tetragonal AgCs5I4 (space group I4/mmm, no. 139) by r2SCAN-L => conduction-band effective mass 0.54 m_e
trigonal Se (space group P3_121, no. 152), -2.25% biaxial strain parallel to (10-10), zero out-of-plane strain by HSE06+D3 => softest optical mode frequency at q = 0 (negative if unstable) 95.08 1/cm
triclinic PbB2ZrS3O3 (space group P1, no. 1) by PBEsol (remark: doubtful) => directionally averaged hole effective mass (harmonic mean) 1.370 m_e
Ca2ZnO2ClBr (space group I4mm), on the lattice of Sr2ZnO2ClBr by r2SCAN (remark: without LO-TO splitting) => highest phonon wavenumber at q = 0 (without LO–TO splitting) 506 1/cm
tetragonal In4CsCl5 (space group I4/m, no. 87) by r2SCAN => softest optical mode frequency at q = 0 (negative if unstable) -53.20 1/cm, average ε∞ 4.011, static refractive index n(0) averaged over directions 2.003
MgBeSnPbP2As2 (space group P1) by HISS+SOC => V/N 23.6 Å³ per atom
Ba3NAs (space group P63/mmc) by r2SCAN => V/N 30.5 Å³ per atom
TaRh2Al3 (space group P4/mmm) by optPBE-vdW => ΔHf -0.78 eV/atom